Computed values

Formula & Symmetry & System & Theory & Remark & Result \\
\hline
amorphous gallium zinc oxide with an atomic Ga:Zn ratio of 1:2 & - & Zn atom (neighbours O at 1.94, 1.95, 1.97 and 1.99 Å; nearest metal Ga at 2.83 Å; 2.58 Å from the defect) at interstitial H (charge 0; as H on metal; nearest metals Zn at 1.8 Å, Zn at 1.8 Å, Zn at 2.0 Å, Zn at 2.6 Å and Ga at 2.8 Å) & HSE06 on r2SCAN geometries & a learned potential made the glass; the structure isn't a minimum in HSE06; this form is never the stable one in HSE06 & integrated s spin density within the atom's PAW sphere -0.002 electrons; p spin population ρp inside the atom's PAW sphere -0.003 electrons; spin-up minus spin-down d occupation in the atom's PAW sphere 0.000 electrons \\
bare Al(111) & - & Ga atom (in C2H6Ga; bonded to 2 C, and to 2 Al of the surface) of reacted GaMe3 (split into C2H6Ga (on Al) and CH3 (on Al)), coverage 0.91 per nm² & RPBE ΔSCF on r2SCAN+rVV10 geometries & its lab check passed, but had no case like this; its calibration, in a metal, may not carry over; other products may be lower & Ga 2p3/2 XPS peak position on a Fermi-referenced binding-energy scale calibrated with one measured line 1116.19 eV \\
amorphous In-Ga-Zn oxide (In:Ga:Zn = 4:1:1) & - & In atom (neighbours O at 2.13, 2.15, 2.17 and 2.24 Å; H at 1.77 Å; nearest metal In at 3.08 Å; 1.77 Å from the defect) at interstitial H (charge -1; as H on metal; nearest metals In at 1.8 Å, In at 2.5 Å, In at 2.9 Å, Zn at 3.3 Å and Zn at 3.5 Å) & HSE06 on r2SCAN geometries & such values missed their lab check, which had only other elements; a learned potential made the glass; usually not the lowest form at this charge; includes a lasting rearrangement of the glass & ¹¹⁵In nuclear quadrupole coupling constant (C_Q) -314 MHz; EFG tensor asymmetry 0.87 \\
W & Im-3m & He migration by the interstitial mechanism, path: the lowest for long-range travel & RPBE & the same calculation in PBEsol missed its lab check & migration volume (positive if pressure raises the barrier) 0.3 Å³; dE_m/dε for in-plane biaxial strain, (110) plane (ε > 0 in tension, min. over orientations) -40 meV/%; highest slope of migration energy vs. tensile biaxial strain in the (110) plane among hop orientations 13 meV/%; minimum strain derivative of the migration barrier over orientations, uniaxial stress along [100] (tensile strain positive) -12 meV/%; max. dE_m/dε over orientations (uniaxial stress ∥ [100], tensile ε > 0) 2 meV/% \\
CaF2 & Fm-3m & In on Ca's site, with the pure elements as reservoirs & hybrid DFT (HSE06) & not checked against measurements & E_form (EF at midgap) 4.86 eV; energetically most favorable charge state, Fermi level halfway between VBM and CBM 1 e; energy of formation for net charge +1 with the electron chemical potential at the VBM 0.14 eV; energy of formation for net charge -1 with the electron chemical potential at the VBM 12.40 eV; energy of formation for net charge -3 with the electron chemical potential at the VBM 30.87 eV \\
one Mg atom on suspended single-layer 1T-SnS2 with a closest-spaced pair of V_S, one per face & - & at its adsorption site & r2SCAN+rVV10 & this method missed its lab check & distance of the atom from the monolayer mid-plane 2.22 Å \\
amorphous SiC:H with a hydrogen content of 42 at.% (simulation cell Si40C44H60) & - & reaction Si-H + NH3 → Si-NH2 + H2 of one molecule with one Si-H bond, bond with min. ETS among those tested & r2SCAN on r2SCAN+rVV10 geometries & barely checked against measurements; the glass is a bond-switching model; probably about 0.2 eV too low, to judge by coupled cluster on molecules & activation energy relative to the molecule's lowest-energy state next to the bond 1.42 eV \\
rutile tin dioxide & - & Hf at the Sn position, charge 0, atom: O with 2 Sn at 2.05 to 2.07 Å and 1 Hf at 2.08 Å, 2.1 Å from the defect & DFT (r2SCAN) & - & ground-state q_Bader(O) -1.30 e; defect-induced change in the Bader charge on oxygen -0.01 e \\
aqueous conversion of [LaF3(H2O)5] (distorted dodecahedral, singlet) to [LaF3(H2O)2] (square pyramidal, singlet) & - & H₂O(l) used to balance the equation & LC-ωPBE-D3(BJ)/SMD//B3LYP-D4 with no outer waters & not checked against measurements & standard Gibbs energy difference (products − reactants) at 25 °C -29.9 kJ/mol \\
gas-phase dissociative ionization e⁻ + c-C4H3F5 → C4H3F4 (SMILES F[C]1CC(F)C1(F)F) + F⁺ + 2 e⁻ & - & parent molecule: 1,1,2,2,3-pentafluorocyclobutane & PBE0-D3(BJ)//ωB97X-D3(BJ) & - & thermochemical threshold at 0 K 22.33 eV \\
ZnInGaO4 (indium gallium zinc oxide) & R3m, No. 160 & Ti at an interstitial site & hybrid DFT (HSE06) & the guest may have taken a host atom's site; this charge state isn't settled & Ti–O nearest-neighbour bond length for charge +4 1.80 Å; Ti–O nearest-neighbour bond length for charge +3 1.84 Å \\
pair of neutral Ne and K atoms in vacuum & - & lowest state found, impact parameter b = 0, vs. Ecm & scalar-relativistic PBE0 & not checked against measurements & classical turning point at 1000 eV 0.384 Å; classical turning point at 3000 eV 0.2339 Å \\
bare Mo(110) surface & - & Cl atom (bonded to 3 Mo of the surface) of the adsorbed product of the step WCl5 → WCl4* + Cl*, coverage 0.89 × 10¹⁴ cm⁻² & PBEsol ΔSCF on r2SCAN+rVV10 geometries & its lab check passed, but had no case like this; the product may have lower forms & Cl 2p3/2 XPS peak position on a Fermi-referenced binding-energy scale calibrated with one measured line 199.37 eV \\
NiSi (nickel monosilicide) & Pnma, No. 62 & free-standing (010) slab, 1.84 nm thick,, thickness: 11 atomic layers, top-side adsorbate: ordered N at 3.5 atoms/nm², temperature: 300 K, transport direction: [001] & PBEsol on rescaled r2SCAN geometries & not checked against measurements & conductance per unit width in the ballistic limit 7.94 G₀/nm; ballistic conductance per unit cross-sectional area 0.336 ×10¹⁵ S/m²; (G_bal/A)/(G_bal/A)_bulk 0.657; relative conductivity σ/σ_bulk (constant-τ approximation, same τ for both) 0.411; G_bal/G_bal,clean along the same crystal direction 0.727 \\
bare TiN(100) & - & reaction Ru(chd)(CO)3 → RuC9H8O3* (in which its C bonds to the surface's N; Ru(chd)(CO)3 = tricarbonyl(1,3-cyclohexadiene)ruthenium), 1.16 nm² cell & optB88-vdW//r2SCAN+rVV10 & r2SCAN+rVV10 missed its lab check on barriers; a structure isn't fully relaxed & ΔE‡ (from the adsorbed state) 0.86 eV; transition-state energy relative to the separated reactants -0.48 eV \\
dissociative electron attachment to gas-phase GeH3(NCO) forming NCO⁻ and GeH3 & - & - & ωB97M-V//ωB97X-D3(BJ) & not checked against measurements & thermochemical threshold at 0 K 0.65 eV \\